Calculated properties

In3P2Sb (I-4m2), P = 4.5 GPa by PBEsol -> relative volume change -6.600 %
Sr2ZrMnO6 (P4/mmm) by PET-OMat-S (machine-learned potential) (remark: not the ground state) -> bulk modulus B0 139 GPa
TlCu2TaS4 (Ama2), -1.2% biaxial strain in the (001) plane by PBEsol -> me* 1.11 m₀
BaSrBiCl (P4/mmm) by r²SCAN (remark: without LO-TO splitting) -> highest phonon wavenumber at q = 0 (without LO–TO splitting) 119 cm^-1
In2GaAlO6 (P-6m2), +1.6% [0001] uniaxial strain, lateral dimensions fixed by SCAN (remark: doubtful) -> reciprocal of the direction-averaged inverse hole effective mass 2.117 m₀
ordered Bi2Se0.75Te0.25 (P3m1) by LDA -> D(E) averaged from about 0.4 eV below to about 0.4 eV above EF 0.489 states/eV per atom
Sr2InTaO6 (P4/mmm) by PBE (remark: doubtful) -> me* 0.46 m₀
MgTiO3 (magnesium titanate) (P4mm), P = 5 GPa by HSE06 -> theoretical direct band gap 4.957 eV; vs experimental value: MgTiO3 (geikielite, R-3) at ambient pressure: band gap = 3.7 eV
ordered In0.75Ga0.25Se (P3m1), ε_[1-100] = +0.75%, uniaxial by PBE+D3(BJ) -> cell length a 3.982 Å, lattice constant c 16.57 Å, volumetric mass density 5.352 g/cc, nearest-neighbor distance averaged over all atoms 2.617 Å, shortest Ga nearest-neighbour distance 2.539 Å, longest Ga–neighbour distance in the first coordination sphere 2.627 Å
CaF2-type platinum dialuminide by PBE -> bulk modulus B0 125 GPa
cubic BaTiO3 (Pm-3m) by GW (G₀W₀@PBEsol) -> theoretical bandgap energy 3.15 eV; vs experimental value: band gap = 3.41 eV (thermal gap from high-temperature equilibrium conductivity (above 600 C), conductivity minimum vs PO2)
PtNi4 (R-3m), -1% biaxial strain in the (0001) plane by PBE -> D(E) averaged from about 0.2 eV below to about 0.2 eV above EF 1.648 states/eV per atom, spin polarization near the Fermi level -77.91 %, highest spin magnetic moment among all atomic sites 0.721 μB, average in-plane stress (tensile positive) -4.372 GPa